Computed values

We ran SevenNet-l3i5 (machine-learned potential) on the neutral O vacancy (V_{O}) in Ge3O2Sc4Y2 [I4/mmm] (33-site supercell, all Δμ = 0 relative to the elemental phases) and found that its formation energy is 6.44 eV.